Q: What does rev-vdW-DF2 give for Ge2SbS2I3 (space group Cmcm)?
A: The electron effective mass is 0.22 m_0.

Task: estimate the DFT-LDA result for AlAsO4 (space group P3121) (on the lattice of AlPO4).
Answer: electron effective mass 0.51 m_0

Q: What does DFT-LDA give for MgGeSn4O6 (space group P4mm) (at a pressure of 3 GPa)?
A: The electron effective mass is 0.28 m_0.

Q: What does r²SCAN give for Ga5AlP5As (space group Cm) (remark: doubtful)?
A: The electron effective mass is 0.26 m_0.

Q: What does GGA-PBEsol give for the scandium indium nitride ScInN2 (space group C2/m) (+4.5% (001) biaxial strain, out-of-plane dimension fixed)?
A: The electron effective mass is 0.12 m_0.

Task: estimate the GGA-PBEsol result for Pb2ZrSnO6 (space group Amm2) (-0.75% biaxial strain in the (100) plane).
Answer: electron effective mass 0.32 m_0

Task: estimate the WC result for Th3P4-type Zr3N4.
Answer: electron effective mass 0.35 m_0

Q: What does GGA-PBE give for BaSrZrTiO6 (space group Pmmm)?
A: The electron effective mass is 0.64 m_0.

Q: What does GLLB-SC give for MgZnSe2 (space group Cm) (+1.2% uniaxial strain along [001])?
A: The electron effective mass is 0.19 m_0.

Q: What does r²SCAN give for the hafnium zirconium oxide HfZrO4 (space group R-3m) (fixed HfTiO4 cell)?
A: The electron effective mass is 0.82 m_0.

Q: What does PBE+D3(BJ) give for Mo2SSe3 (space group P-3m1)?
A: The electron effective mass is 0.59 m_0.

Task: estimate the GGA-PBE result for the lithium bismuth oxide LiBiO3 (space group R-3c).
Answer: electron effective mass 0.53 m_0

Q: What does WC give for the yttrium scandium gallium nitride YScGaN3 (space group P3m1)?
A: The electron effective mass is 0.35 m_0.

Q: What does LAK give for Sc3B4N7 (space group Cm) (at a pressure of 2 GPa)?
A: The electron effective mass is 0.62 m_0.

Task: estimate the TPSS result for the lead cadmium telluride PbCdTe2 (space group P3m1).
Answer: electron effective mass 0.34 m_0

Q: What does TPSS give for the zirconium hafnium titanium sulfide ZrHf2TiS8 (space group C222) (remark: doubtful: the gap is so narrow that the bands may be inverted)?
A: The electron effective mass is 0.23 m_0.

Task: estimate the WC result for the magnesium zinc selenide MgZn2Se3 (space group Imm2) (+4.5% uniaxial deformation along [001], cell otherwise fixed).
Answer: electron effective mass 0.12 m_0

Q: What does GGA-PBEsol give for SnZnSi2O6 (space group C2/c) (biaxially strained by +1.5% in the (100) plane)?
A: The electron effective mass is 1.03 m_0.

Task: estimate the DFT-LDA result for Ba2ScGaO4F2 (space group I4/mmm) (biaxially strained by +1% in the (110) plane).
Answer: electron effective mass 0.49 m_0

Q: What does GGA-PBEsol give for delafossite CuRhO2 (space group R-3m)?
A: The electron effective mass is 0.53 m_0.

Task: estimate the mBJ result for the zinc chloride ZnCl2 (space group R-3m) (remark: doubtful).
Answer: electron effective mass 0.79 m_0

Q: What does PBE+D3(BJ) give for a 2D sheet of Ga2SeS (+1% uniaxial strain along the shortest lattice vector)?
A: The electron effective mass is 0.19 m_0.

Q: What does r²SCAN give for Cd4Mg2S3Se3 (space group P3m1)?
A: The electron effective mass is 0.17 m_0.

Task: estimate the GGA-PBEsol result for Zr4GeO10 (space group R-3m).
Answer: electron effective mass 3.30 m_0